First-principles data

GdMnGe in Pnma
functional: r²SCAN
⟨V_Bader⟩(Gd): 18.9 Å³
⟨V_Bader⟩(Mn): 16.5 Å³
⟨V_Bader⟩(Ge): 26.0 Å³